First-principles data

| compound | symmetry | functional | mean Bader charge (Ti) [e] | mean Bader charge (Cu) [e] |
|---|---|---|---|---|
| Cu₃Ti | Pmmn | r²SCAN | 1.43 | -0.48 |